Simulation summary

zinc-blende BP, S substituting for P, in the q = +1 charge state | DFT (r2SCAN) | S-B bond length (4 nearest B atoms) 1.99 Å | spring constant along the S–B axis for each of the 4 nearest B atoms 4.3 eV/Å²